Computed values

Ti6MoIn5 (space group C2/m) was studied in DFT-r2SCAN, where its plasma frequency equals 1.64 eV, its rms Fermi velocity equals 1.78 ×10⁵ m/s, its resistivity times mean free path equals 35.8 ×10⁻¹⁶ Ω m², its lowest plasma frequency equals 1.33 eV, its highest plasma frequency equals 1.82 eV and its resistivity times mean free path along best axis equals 31.7 ×10⁻¹⁶ Ω m². Within DFT-r2SCAN, Ag5As (space group Amm2) is found to have a plasma frequency of 5.72 eV, a rms Fermi velocity of 9.16 ×10⁵ m/s, a resistivity times mean free path of 14.4 ×10⁻¹⁶ Ω m², a lowest plasma frequency of 5.24 eV, a highest plasma frequency of 6.29 eV and a resistivity times mean free path along best axis of 11.4 ×10⁻¹⁶ Ω m². Within DFT-r2SCAN, Ba3MgIn3 (space group C2/m) is found to have a plasma frequency of 1.85 eV, a rms Fermi velocity of 2.29 ×10⁵ m/s, a resistivity times mean free path of 36.5 ×10⁻¹⁶ Ω m², a lowest plasma frequency of 1.59 eV, a highest plasma frequency of 2.24 eV and a resistivity times mean free path along best axis of 24.7 ×10⁻¹⁶ Ω m². ordered Pd3Ga0.5Al0.5 (space group P4/mmm) was studied in DFT-r2SCAN, where its plasma frequency equals 4.77 eV, its rms Fermi velocity equals 4.08 ×10⁵ m/s, its resistivity times mean free path equals 10.2 ×10⁻¹⁶ Ω m², its lowest plasma frequency equals 4.44 eV, its highest plasma frequency equals 4.93 eV and its resistivity times mean free path along best axis equals 9.84 ×10⁻¹⁶ Ω m².